First-principles data

| compound | symmetry | functional | result |
|---|---|---|---|
| C₆H₆ClO₂PSn | No. 2 | r2SCAN+rVV10 | bulk modulus B 15 GPa |
| CuBi₃S₅ | No. 12 | r2SCAN shifted to the HSE06 gap | calculated absorption onset relative to the band gap 0.10 eV; optical absorption edge at 10 μm⁻¹ (direct transitions only) 1.93 eV; linear absorption coefficient (direct transitions, 589 nm) 14 per μm; theoretical maximum power conversion efficiency of a 0.5 μm thick solar cell from direct absorption 20.6 % |